Simulation summary

alpha-ZrI2 (P21/m), sheet, 1 layer; HSE06+D3; calculated band gap 0.8 eV; vs experimental value: bulk ZrI2 (α (β-MoTe2 type), P21/m): band gap 0.1 eV (approximate, electrical)
Ba₅ZnIn₂ (Pbam, no. 55), (010) facet, 14.1 Å film; DFT-r2SCAN; density of states within about 0.2 eV of the Fermi level 0.742 states/eV per atom